{"formula": "Sr3MgV2O9", "sg": "P-3m1", "case": "Si substituting for V, 1 in 6", "xc": "r2SCAN", "net magnetic moment of the simulation cell (spin only) [μB]": 1, "maximum local spin moment [μB]": 0.149}